Simulation summary

Task: estimate the rev-vdW-DF2 result for Mo3WS3Se5 in P3m1 (remark: doubtful: the gap is so narrow that the bands may be inverted).
Answer: mh* (harmonic average over directions) 0.953 m_0